Q: What does r²SCAN+rVV10 give for Os/Rh(100) (single adatom)?
A: The closest Rh separation at the energetically most favourable adsorption site is 2.41 Å, the vertical distance above the outermost atom of the clean surface, at the minimum-energy site is 1.51 Å, the Bader partial charge at the energetically preferred site is 0.10 e and the size of the adatom's Hirshfeld spin moment at its lowest-energy binding site is 1.25 μ_B.